{"compound": "Cs2Sn2O3", "space_group": "R-3m", "method": "r2SCAN meta-GGA", "calculated density [g/cc]": 4.97, "E_compound − E_competing phases [meV/atom]": 22, "E_coh per atom [eV atom⁻¹]": 3.88, "observed": "Cs2Sn2O3 (orthorhombic, Pnma): density 4.84 g/cm³"}
{"compound": "Mn3GeTe4", "space_group": "R-3m", "method": "r²SCAN+rVV10", "calculated density [g/cc]": 6.29, "E_compound − E_competing phases [meV/atom]": 30, "E_coh per atom [eV atom⁻¹]": 3.46}